Calculated properties

* Br-substituted GaN(0001) (5.7 OH replaced per nm², top Ga initially 75% OH-capped and 25% H₂O-capped), 1.05 nm² supercell: rev-vdW-DF2//r²SCAN+rVV10 (remark: a rebuilt layer, which a real surface needn't reach; the polar slab has an unscreened field; the starting surface has a lower form) shift of the vacuum level from the unmodified surface (against the potential deep in the slab) 0.68 eV